First-principles data

- SF6 adsorbed on an amorphous Si3N4 surface carrying 4.3 NH2 and 4.3 NH groups per nm², molecularly adsorbed at 0.86 per nm²: r2SCAN+rVV10 (remark: one small patch, and a learned potential made the glass; the surface is metastable, as it has a lower form) surface deformation energy 0.01 eV, adsorbate preparation energy 0.00 eV, E_int between the deformed adsorbate and surface -0.32 eV, nonlocal dispersion contribution to the adsorption energy -0.24 eV
- the reaction HI* → H* + I* on Si-terminated tetragonal WSi2(112): rev-vdW-DF2 (remark: this method missed its lab check) forward barrier Ea,fwd, referenced to the adsorbed reactant 0.00 eV, ETS relative to the gas-phase reactant -0.34 eV
- FeSi-type ruthenium monosilicide, point defect I_Si: r²SCAN iodine Bader net charge at a total defect charge of +3 0.15 e, iodine Bader net charge at a total defect charge of +2 0.14 e
- the reaction Ti(NH2)I2* → Ti(HI)(NH)I* on N/Ti-terminated TiN(100): RPBE//rev-vdW-DF2 (remark: this method puts whole depositions too far uphill) reaction energy with each species adsorbed separately 2.04 eV
- amorphous Si40C44H60 (SiC:H, [H] = 42 at.%), reaction Si-C + HF → Si-F + H-C of one molecule with one Si-C bond, one scissile bond of 1.9 Å picked for a low-energy TS, attacked Si centre bearing 4 C, departing C bearing 4 Si at 84°, 104° and 136° to the scissile bond: transition-state theory on r2SCAN+rVV10 (remark: not checked against measurements; the glass is a bond-switching model; no tunnelling or back reaction) log10 of the attempt frequency in s⁻¹ at 25 °C, including the zero-point energy factor 12.9, intrinsic rate constant at 400 °C with the molecule in place at the bond (log10 of the value in s⁻¹) 4.4, log10 of the rate in s⁻¹, normalized per bond, at the equilibrium gas loading for 1 bar and 400 °C 1.5, log10 of the attempt frequency in s⁻¹ at 400 °C, including the zero-point energy factor 12.2, intrinsic rate constant at 900 °C with the molecule in place at the bond (log10 of the value in s⁻¹) 7.5, log10 of the rate in s⁻¹, normalized per bond, at the equilibrium gas loading for 1 bar and 900 °C 3.3
- splitting of surface-bound MoI into adsorbed molybdenum and iodine atoms on Mo(111): harmonic transition-state theory on optB88-vdW//rev-vdW-DF2 (remark: the same calculation in rev-vdW-DF2 missed its lab check on barriers) log₁₀ of the forward rate constant kf (s⁻¹) at 200 °C 9.8, log₁₀ of the forward rate constant kf (s⁻¹) at 300 °C 10.2, log₁₀ of the forward rate constant kf (s⁻¹) at 400 °C 10.5, 300 °C reverse rate constant per site at unit coverages, log10(k/s⁻¹) 9.0
- non-crystalline In-Ga oxide of metal composition In:Ga = 3:1, In atom (bonded to 5 O; 3.85 Å from the defect) at an O vacancy holding one H (charge -1; as H on metal; the missing O was bonded to 4 In; nearest metals Ga at 1.6 Å, In at 2.2 Å, In at 2.3 Å, In at 2.6 Å and In at 3.7 Å): r²SCAN (remark: such values missed their lab check, which had only other elements; a learned potential made the glass; it may ionize in a larger cell; metals trap two of the electrons, and in HSE06 such forms are almost never as stable as charge +1; the sign means little, as η is near 1) ¹¹⁵In nuclear quadrupole coupling constant (C_Q) -232 MHz, EFG tensor asymmetry 0.96
- *CHCHCHCHC(CH)O → *CHCHCHCHC(C)O + *H over Ir(211): RPBE//rev-vdW-DF2 forward barrier Ea,fwd, referenced to the adsorbed reactant 1.03 eV
- gallium nitride, point defect V_Ga, -2 charge state, S = 1/2, symmetry close to Cs: DD-PBE0 on HSE06 geometries N↑ − N↓ summed over all Ga atoms -0.01 electrons, N↑ − N↓ summed over all N atoms 1.01 electrons
- amorphous InGaZnO4 of low density (4.75 g/cm³), O atom (neighbours Ga at 1.80 Å (which has 3 O), Ga at 1.86 Å (4 O), Zn at 2.01 Å (4 O); 2.18 Å from the defect) at an O vacancy (charge +2; the missing O was bonded to 1 In, 1 Ga and 1 Zn; nearest metals Zn at 1.9 Å, In at 2.2 Å, Ga at 2.5 Å, Ga at 3.2 Å and Ga at 3.3 Å): LAK with a full core hole on r2SCAN geometries (remark: such values missed their lab check; a learned potential made the glass) chemical shift of the O K absorption edge onset vs. the same atom with the defect absent 0.04 eV, shift of the intensity-weighted mean energy of the O K-edge absorption vs. the same atom with the defect absent -0.03 eV
- Si-N bond scission by aqueous H3PO4 in Si(NH2)3-N(SiH3)2 (a model cluster for Si3N4), 3 additional explicit water molecules, 1 M etchant, associative pathway, not the lowest path found: r2SCAN-D4/SMD//B3LYP-D4 (remark: this method missed its lab check; rough, as a constrained structure stands in for a saddle; ωB97M-V's Si-N barriers are far below those from measured etch rates) activation free energy at 25 °C (largest rise from the reactants or any earlier minimum) 59.7 kJ mol⁻¹
- cyclo[CH2CH2CHCHCH] adsorbed on Si-terminated TiSi(210) (axes b < c < a): rev-vdW-DF2 net Bader charge of the adsorbate -0.60 e, work function change upon adsorption at one adsorbate per 0.97 nm² -0.65 eV, highest-frequency harmonic mode of the adsorbate 3111 cm⁻¹